With PET-OMAD-S (machine-learned potential), we obtain for Cs$_{4}$SnTe$_{3}$S in R3m a S-wave velocity of the polycrystalline material of 1.099 km s⁻¹ and a Debye temperature (elastic) of 102.2 K.
Calculations on the GaAl$_{2}$PAs$_{2}$ (11$\bar{2}$0) surface in P3m1 (4.0 Å slab) with SCAN (remark: doubtful: it includes the strain energy of another functional's geometry) yield a surface energy σ of 0.7 J m-2.
Calculations on the ordered Sn$_{0.5}$Ge$_{0.5}$O$_{2}$ (001) surface in I4$_{1}$/a (10.7 Å slab) with PBE (remark: doubtful: it includes the strain energy of another functional's geometry) yield a surface energy σ of 0.3 J m-2.
With MACE-MPA-0 (machine-learned potential), we obtain for the (001) surface of MnAl12 in Im-3 (7.4 Å film) a surface energy σ of 1.1 J m-2.
Calculations on Pb$_{2}$ZrTiO$_{6}$ in Amm2 with LDA (remark: doubtful) yield a conduction-band effective mass of 0.94 m_0.
Calculations on the (010) surface of monoclinic HfO2 in P21/c (10.4 Å film) with LDA yield an IP of 3.7 eV.
With PET-OMAD-S (machine-learned potential), we obtain for a neutral N interstitial in PtPdGeSi in Pmn21 (32-atom cell, from the pure elements) a formation energy E$_{f}$ of 1.9 eV.
Calculations on a two-dimensional structure of InS in P$\bar{6}$m2 (thickness of 2 layers) with LDA yield an IP of 6.2 eV.
With PBE, we obtain for HfZrN2 in P-6m2 (remark: doubtful) a mean magnitude of the group velocity on the Fermi surface of 5.839 10⁵ m/s.
With HSE06@PBE, we obtain for the SrCa$_{2}$F$_{6}$ (10$\bar{1}$0) surface in P$\bar{3}$m1 (10.2 Å slab) an IP of 9.0 eV.
With optB88-vdW, we obtain for a substitutional titanium impurity at the scandium site (TiSc) (site 1 of 2) in ordered Sc$_{0.6}$In$_{0.4}$N in C2/m (substituted fraction x = 1/9) (remark: doubtful) a net spin magnetic moment per cell of 0.394 μ_B and a largest local magnetic moment (spin contribution) of 0.217 μ_B.
Calculations on Cd$_{3}$ZnTe$_{2}$Se$_{2}$ in Cmm2 with PBEsol yield a cell volume per atom of 29 A^3/atom.
With r2SCAN+D3(BJ), we obtain for a two-dimensional structure of HfZrSn$_{2}$S$_{8}$ in Pm (thickness of 2 layers) an IP of 6.9 eV.
With PET-OMat-S+D3(BJ) (machine-learned potential), we obtain for the (101) surface of beta-Cu2HgI4 in I-42m (11.1 Å film) a surface energy σ of 0.3 J m-2.
Calculations on a substitutional aluminum impurity at the silicon site (AlSi) (6-fold site) in SnGe$_{3}$Si$_{2}$N$_{8}$ in R3m (substituted fraction x = 1/4) with PBEsol+D3(BJ) (remark: doubtful: the run may have ended in a false, metastable or unconverged electronic or spin state) yield a net spin magnetic moment per cell of 0.000 μ_B and a largest local magnetic moment (spin contribution) of 0.000 μ_B.
Calculations on ScGaAlInO$_{6}$ in R3 with PBE yield a ΔE$_{mix}$ vs. R3 ScGaAl$_{2}$O$_{6}$ and R3 ScGaIn$_{2}$O$_{6}$ of -6.819 meV per atom.
Calculations on a neutral Te interstitial in WMoSTe3 in P3m1 (24-atom cell) with r2SCAN+rVV10 yield a largest host-atom relaxation distance of 0.499 Å.
With PBE, we obtain for a slab model of the (110) surface of GaAs (approx. thickness 10 Å, P instead of the outermost As) an IP of 5.1 eV.
With PET-OMat-S (machine-learned potential), we obtain for a neutral vacant ruthenium site (VRu) (site 3 of 4) in TaNb$_{2}$Ru$_{9}$ in P4/mmm (24-atom cell, μ$_{i}$ = μ$_{i}$(pure element)) a formation energy E$_{f}$ of 2.2 eV.
With PBEsol, we obtain for Cs$_{2}$ZnCl$_{4}$ in P2$_{1}$/m a formation energy per atom of -1.8 eV per atom. Experimentally, Cs2ZnCl4 (Pnma) has a formation enthalpy of -1340.5 kJ/mol (298.2 K, solution calorimetry).
With r2SCAN, we obtain for the eta-AuSn$_{4}$ (110) surface in Ccce (11.5 Å slab) an E$_{vac}$ − E$_{F}$ of 4.2 eV.
With PBE, we obtain for hexagonal MnAs a lattice constant a of 3.651 Å, a unit cell dimension c of 5.500 Å, a mass per unit volume of 6.790 g/cm3, a ⟨d$_{NN}$⟩ of 2.517 Å and a mean interatomic distance between arsenic and its 6 nearest neighbouring atoms of 2.517 Å. In the lab, it shows a = 3.717, c = 5.702 Å (pyrrhotite type, 293 K) and a density of 6.18 g/cm³.
With PBEsol, we obtain for ordered In0.2Ga0.2Al0.6As in Imm2 a lattice constant a of 4.070 Å, a b of 4.073 Å, a unit cell dimension c of 28.77 Å, a mass per unit volume of 4.456 g/cm3, a ⟨d$_{NN}$⟩ of 2.478 Å and a shortest interatomic distance of 2.458 Å.
Calculations on K$_{4}$HfCS$_{6}$ in Imm2 with r2SCAN yield a cell volume per atom of 29 A^3/atom.